At the DFT (r2SCAN) level, HfMn4B2 in No. 65 shows a shear modulus G of 126 GPa, a Young's modulus of 297 GPa, a lateral contraction ratio ν of 0.18, a density ρ of 8.72 g cm⁻³, a bulk modulus −V(∂P/∂V) of 155 GPa and a universal elastic anisotropy index of 0.59.
At the DFT (r2SCAN) level, BaRh4As12 in No. 204 shows a shear modulus G of 70.8 GPa, a Young's modulus of 177 GPa, a lateral contraction ratio ν of 0.25, a density ρ of 7.49 g cm⁻³, a bulk modulus −V(∂P/∂V) of 118 GPa and a universal elastic anisotropy index of 0.03.